Ba2ZrTiN4 in P4mm by HSE06 hybrid DFT => theoretical Eg 1.95 eV
Zr4TiSe5 in C2/m by BLYP => theoretical Eg 0.00 eV
CoRhNi10 in I4/mmm, +0.75% shear strain between [001] and [110] by r2SCAN meta-GGA => theoretical Eg 0.00 eV
Au2In2Sb in P3m1, at 3 GPa by HSEsol => theoretical Eg 0.00 eV